polar orthorhombic (Pca21) HfO2 with La on 12.5% of the cation sites and W on 6.25% of the cation sites, stress-free, one quasi-random Hf26La4W2O64 cell, uniform polarization reversal with the polar and spacer layers swapping roles by r2SCAN (remark: not checked against measurements; another path to the same state is lower) => switching barrier 33.4 meV per formula unit
P21/c monoclinic phase of Hf0.5Zr0.5O2 with Sc dopants on 6.25% of cation sites and Ta co-dopants on 6.25%, stress-free, one quasi-random Hf14Zr14Sc2Ta2O64 cell by r2SCAN (remark: not checked against measurements) => mean optical permittivity 4.75
uncovered (-111) face of HfO2 in the monoclinic phase, one impact of a neutral 25 eV Ar atom, incident along the normal, aimed at a point 0.1 Å from the highest Hf atom, on a line that passes 1.69 Å from O at the top and 0.10 Å from Hf 0.9 Å below the top, slab at 0 K by RPBE molecular dynamics (remark: not checked against measurements; one trajectory, not a mean) => kinetic energy of the reflected Ar 11.60 eV, share of its energy that the reflected Ar keeps 46.4 %
the gas-phase ion-pair formation e⁻ + SiClI3 → SiClI2⁺ + I⁻ + e⁻ by r2SCAN-D4//ωB97X-D3(BJ) (remark: not checked against measurements) => thermochemical threshold energy at 0 K 7.24 eV